{"compound": "Sr2MgGa3Sn4", "space_group": "P-4m2", "system": "neutral Sr antisite on the Sn site (site 2 of 3), 30-atom host supercell", "method": "DFT (r2SCAN)", "density of states within about 0.4 eV of the Fermi level [states/eV per atom]": 0.330}
{"compound": "In3GaAs2Sb2", "space_group": "Amm2", "method": "GAM", "elastic Debye temperature [K]": 218.0}